First-principles data

r2SCAN on HSE06 geometries run on A-type La2O3, manganese at the lanthanum position (MnLa), charge -1, spin 5/2, about C3v symmetry, nucleus: La with 7 O at 2.37 to 2.82 Å, 3.91 Å from the atom with the most spin, mean of 6 alike (remark: hardly checked against measurements for such a metal; the isotropic part lacks core polarization) finished: A_iso(¹³⁹La) = 0.51 MHz, lanthanum-139 axial hyperfine parameter b (with A∥ = a + 2b) = 0.16 MHz